Computed values

monoclinic ZnCu2Ni (C2/m, no. 12) / r²SCAN / average Bader volume of Ni: 11.8 Å3 / average Bader volume of Cu: 11.5 Å3 / average Bader volume of Zn: 11.4 Å3